KNaTe (potassium sodium telluride) (space group Pnma, orthorhombic) was studied in strained cells' stresses (r2SCAN), where its longitudinal elastic constant cl (input to AMSET) equals 34 GPa. Within r2SCAN+rVV10, a (112)-oriented surface of intermetallic PdIn4 (space group P4/nbm, tetragonal) is found to have a surface energy σ of 0.74 J/m^2. ZrPdSb (zirconium palladium antimonide) (space group Pnma, orthorhombic) was studied in r²SCAN, where its formation energy equals -0.80 eV atom⁻¹. Within Boltzmann equation in PET-MAD, on a structure that the potential relaxed and DFT didn't, AlP (space group F-43m) (temperature: 300) is found to have a directionally averaged lattice contribution to the thermal conductivity at 300 K (MLFF + BTE) of 111.84 W/m·K, a largest eigenvalue of the κl tensor at 300 K (MLIP + BTE) of 111.84 W/m·K, a lattice thermal conductivity along the least conductive direction at 300 K (BTE, machine-learned potential) of 111.84 W/m·K, an anisotropy factor κ_lat(max)/κ_lat(min) at T = 300 K from the BTE with MLIP force constants of 1.00, a Tr(κL)/3 of the isotope-pure crystal at 300 K from the phonon Boltzmann equation with an ML interatomic potential of 111.84 W/m·K and a mean ratio of phonon linewidth to phonon frequency at 300 K from the Boltzmann equation with MLIP force constants of 0.29 %. As measured, it has a thermal conductivity of 0.9 W/(cm K), or 90 W/(m K) (300 K). The (041) surface of Sr3Pd2P3 (space group Cmcm) was studied in r²SCAN, where its surface energy σ equals 0.84 J/m^2. Within Boltzmann equation in the hybrid HSE06, pyrochlore Y2Ge2O7 (space group Fd-3m) is found to have an off-diagonal share of the lattice thermal conductivity at 300 K in an HSE06 BTE calculation of 9.66 %, a lattice thermal conductivity anisotropy ratio κ_max/κ_min at 300 K (BTE, HSE06) of 1.00, a κL along the lowest-κ direction at 300 K (HSE06, BTE) of 6.33 W/m·K, a mean frequency-normalised phonon linewidth at 300 K from HSE06 Boltzmann transport of 2.48 % and a HSE06 lattice thermal conductivity κ_lat at 300 K, averaged over x, y and z of 6.33 W/m·K. Within r²SCAN, intermetallic CoIn3 (space group P4_2/mnm, tetragonal) is found to have a shear modulus G of 48 GPa and a modulus of elasticity in tension of 121 GPa. Within r²SCAN, a (110)-oriented surface of CdAsP (space group Pna2_1, orthorhombic) is found to have a surface energy σ of 0.50 J/m^2. Cu2CdSiTe4 (space group I-42m) (gap: HSE06, wavelength: 589, thickness: 500) was studied in r2SCAN with independent particles and HSE06's gap, where its spread of the absorption onset energy E_onset between polarisations equals 0.03 eV, its optical absorption coefficient α at 589 nm equals 18.40 per μm, its theoretical maximum solar cell efficiency for a film 500 nm thick equals 31.3 % and its IPA optical dielectric constant equals 9.51. intermetallic CeNiIn (space group P-62m, hexagonal) was studied in r²SCAN, where its formation energy equals -0.48 eV atom⁻¹. Within r²SCAN, intermetallic HfAu (space group P4/nmm, tetragonal) is found to have a B0 of 153 GPa. RuAsTe (space group P2_1/c, monoclinic) was studied in HSE, where its computed energy gap equals 1.64 eV.